| Formula | Case | Method | Remark | Result |
|---|---|---|---|---|
| amorphous MoO₃ with 4.1 OH/nm² (model of the native oxide on Mo) | reaction [C2H5O]* + Ru(tmm)(CO)3 → [C2H5O]Ru(tmm)(CO)2* + CO (Ru(tmm)(CO)3 = tricarbonyl(trimethylenemethane)ruthenium) at a full inhibitor layer of ethanol (bound by EtOH + OH* → C2H5O* + H2O; 3.4 per nm²), simulation cell cross-section 1.46 nm² | rev-vdW-DF2//r2SCAN+rVV10 | not checked against measurements; one patch of a glass that a learned potential made | net reaction energy with reactants and products at infinite separation 1.38 eV |
| Mo(110), with half a layer of O in threefold hollows (2×1) | reaction MoCl5 → MoCl4* + Cl* at a full inhibitor layer of butanethiol (bound by BuSH → C4H9S* + ½ H2; 5.0 per nm²), less one molecule per cell,, 1.82 nm² cell | r2SCAN+rVV10 | not checked against measurements; an unconfirmed saddle; the adsorbed precursor is ionized, so this holds only at about one per cell; the reference layer relaxed to a lower form | activation barrier relative to the adsorbed state 0.16 eV |